Within PBE0, Bi24V2O41 (space group P222, #16) is found to have a theoretical bandgap of 3.62 eV.
Within DFT-HSE06, LiGaI3 (space group P2_1/m, #11) is found to have a theoretical bandgap of 3.26 eV.